| crystal | space group | method | result |
|---|---|---|---|
| Ba1 La2 O7 Ru1 | P21/c | r2SCAN meta-GGA | electrons per atom (filled shells, Ba 5p) 5.9; band centre from the valence band top (filled shells, Ba 5p) -11.27 eV; electrons per atom (filled shells, La 5d) 1.1; band centre from the valence band top (filled shells, La 5d) -2.81 eV; electrons per atom (filled shells, La 4f) 0.2; band centre from the valence band top (filled shells, La 4f) -1.84 eV |
| Ta2PtSe4S2 | C2/m | r2SCAN+rVV10 | electrons per atom (filled shells, Pt 5d) 8.6; band centre from the Fermi level (filled shells, Pt 5d) -3.51 eV; electrons per atom (filled shells, Ta 5d) 3.8; electrons per atom (filled shells, Se 4p) 4.3; band centre from the Fermi level (filled shells, Se 4p) -3.35 eV; electrons per atom (filled shells, S 3p) 4.4 |
| Au8 Ca1 | I4/mmm | r2SCAN meta-GGA | electrons per atom (filled shells, Au 5d) 9.8; band centre from the Fermi level (filled shells, Au 5d) -4.41 eV |
| Ag15Al4Sn | P4/mmm | r2SCAN meta-GGA | electrons per atom (filled shells, Sn 5p) 3.1; band centre from the Fermi level (filled shells, Sn 5p) -3.31 eV |
| C12H13N3O6 | P21 | r2SCAN+rVV10 | electrons per atom (filled shells, N 2p) 2.8; band centre from the valence band top (filled shells, N 2p) -5.43 eV |
| Hg2 I1 K1 O2 | P6222 | r2SCAN+rVV10 | electrons per atom (filled shells, K 3p) 6.0; band centre from the valence band top (filled shells, K 3p) -11.74 eV; electrons per atom (filled shells, Hg 5d) 9.7; band centre from the valence band top (filled shells, Hg 5d) -5.77 eV; electrons per atom (filled shells, O 2p) 5.1; band centre from the valence band top (filled shells, O 2p) -2.38 eV |
| Ag1 Ba2 Ga1 | P21/m | r2SCAN meta-GGA | electrons per atom (filled shells, Ga 4p) 3.3; band centre from the Fermi level (filled shells, Ga 4p) -1.13 eV |
| C2H7N11 | P-1 | r2SCAN+rVV10 | electrons per atom (filled shells, C 2p) 1.9; band centre from the valence band top (filled shells, C 2p) -6.14 eV; electrons per atom (filled shells, H 1s) 0.5; band centre from the valence band top (filled shells, H 1s) -7.46 eV; electrons per atom (filled shells, N 2p) 3.4; band centre from the valence band top (filled shells, N 2p) -4.51 eV |
| Cr1 Ir2 Ni1 | I4/mmm | r2SCAN meta-GGA | electrons per atom (filled shells, Cr 3d) 5.0; band centre from the Fermi level (filled shells, Cr 3d) -2.40 eV; electrons per atom (filled shells, Ni 3d) 8.7; band centre from the Fermi level (filled shells, Ni 3d) -2.39 eV; electrons per atom (filled shells, Ir 5d) 7.9; band centre from the Fermi level (filled shells, Ir 5d) -3.51 eV |
| C14H6CrO6S | P-1 | r2SCAN+rVV10 | electrons per atom (filled shells, Cr 3d) 5.4; band centre from the valence band top (filled shells, Cr 3d) -1.89 eV; electrons per atom (filled shells, H 1s) 0.7; band centre from the valence band top (filled shells, H 1s) -6.58 eV; electrons per atom (filled shells, C 2p) 2.5; band centre from the valence band top (filled shells, C 2p) -5.75 eV |
| Mo1 O6 Sr2 V1 | Cmme | r2SCAN+U | electrons per atom (filled shells, V 3d) 3.0; band centre from the valence band top (filled shells, V 3d) -3.98 eV; electrons per atom (filled shells, Mo 4d) 3.8; band centre from the valence band top (filled shells, Mo 4d) -4.71 eV; electrons per atom (filled shells, O 2p) 5.1; band centre from the valence band top (filled shells, O 2p) -4.28 eV |
| F9 Rb5 U1 | Cmc21 | r2SCAN+U | electrons per atom (filled shells, Rb 4p) 6.0; band centre from the valence band top (filled shells, Rb 4p) -10.31 eV; electrons per atom (filled shells, U 6d) 1.2; band centre from the valence band top (filled shells, U 6d) -5.25 eV; electrons per atom (filled shells, U 5f) 2.6; band centre from the valence band top (filled shells, U 5f) -1.08 eV |
| Cu1 Mg2 O8 Ta2 | C2/c | r2SCAN+U | electrons per atom (filled shells, Cu 3d) 9.1; band centre from the valence band top (filled shells, Cu 3d) -3.18 eV; electrons per atom (filled shells, Ta 5d) 2.3; band centre from the valence band top (filled shells, Ta 5d) -3.83 eV; electrons per atom (filled shells, O 2p) 5.1; band centre from the valence band top (filled shells, O 2p) -2.54 eV |
| Ce1 O12 Rb2 Te3 | R-3m | r2SCAN meta-GGA | electrons per atom (filled shells, Te 5s) 0.7; band centre from the valence band top (filled shells, Te 5s) -9.61 eV; electrons per atom (filled shells, Te 5p) 1.2; band centre from the valence band top (filled shells, Te 5p) -5.54 eV; electrons per atom (filled shells, O 2p) 5.0; band centre from the valence band top (filled shells, O 2p) -2.18 eV |
| NpBr2F | R3m | r2SCAN+rVV10 | electrons per atom (filled shells, F 2p) 5.4; band centre from the valence band top (filled shells, F 2p) -6.59 eV |
| Ca1 S5 Sn2 | Pmmn | r2SCAN+rVV10 | electrons per atom (filled shells, Sn 5s) 1.2; band centre from the valence band top (filled shells, Sn 5s) -8.22 eV; electrons per atom (filled shells, Sn 5p) 2.0; electrons per atom (filled shells, S 3p) 4.8; band centre from the valence band top (filled shells, S 3p) -1.92 eV |
| MgNi3In2 | P6/mmm | r2SCAN meta-GGA | electrons per atom (filled shells, Ni 3d) 9.0; band centre from the Fermi level (filled shells, Ni 3d) -1.63 eV; electrons per atom (filled shells, In 5s) 1.2; band centre from the Fermi level (filled shells, In 5s) -5.97 eV; electrons per atom (filled shells, In 5p) 2.5; band centre from the Fermi level (filled shells, In 5p) -3.31 eV |
| Ba2 Ni1 O6 Ru1 | R-3m | r2SCAN+U | electrons per atom (filled shells, O 2p) 5.1; band centre from the Fermi level (filled shells, O 2p) -2.83 eV |
| Ag1 O8 V3 | P-3m1 | r2SCAN meta-GGA | electrons per atom (filled shells, Ag 4d) 9.9; band centre from the valence band top (filled shells, Ag 4d) -1.02 eV; electrons per atom (filled shells, V 3d) 2.9; band centre from the valence band top (filled shells, V 3d) -3.97 eV; electrons per atom (filled shells, O 2p) 4.7; band centre from the valence band top (filled shells, O 2p) -2.91 eV |
| Au1 Cl1 S1 | P-1 | r2SCAN+rVV10 | electrons per atom (filled shells, Au 5d) 9.3; band centre from the valence band top (filled shells, Au 5d) -3.39 eV; electrons per atom (filled shells, S 3p) 4.2; band centre from the valence band top (filled shells, S 3p) -3.99 eV; electrons per atom (filled shells, Cl 3p) 5.4; band centre from the valence band top (filled shells, Cl 3p) -2.50 eV |
| Ba2AlUS6 | Fm-3m | r2SCAN meta-GGA | electrons per atom (filled shells, Ba 5p) 6.0; band centre from the valence band top (filled shells, Ba 5p) -12.80 eV; electrons per atom (filled shells, Al 3p) 1.8; electrons per atom (filled shells, U 6d) 2.9; electrons per atom (filled shells, U 5f) 2.9; band centre from the valence band top (filled shells, U 5f) -1.19 eV |
| Ag1 Ba1 Si1 | P213 | r2SCAN meta-GGA | electrons per atom (filled shells, Ba 5p) 6.0; band centre from the Fermi level (filled shells, Ba 5p) -13.74 eV; electrons per atom (filled shells, Ag 4d) 9.8; band centre from the Fermi level (filled shells, Ag 4d) -5.26 eV; electrons per atom (filled shells, Si 3p) 3.7; band centre from the Fermi level (filled shells, Si 3p) -1.87 eV |
| Ca2 Ge4 Ir3 Pd1 | P-4m2 | r2SCAN meta-GGA | electrons per atom (filled shells, Ge 4p) 2.9; band centre from the Fermi level (filled shells, Ge 4p) -3.99 eV |
| cobalt metaborate | C2/c | r2SCAN+U | electrons per atom (filled shells, Co 3d) 7.2; band centre from the valence band top (filled shells, Co 3d) -2.57 eV; electrons per atom (filled shells, B 2p) 1.0; band centre from the valence band top (filled shells, B 2p) -6.22 eV; electrons per atom (filled shells, O 2p) 5.0; band centre from the valence band top (filled shells, O 2p) -4.19 eV |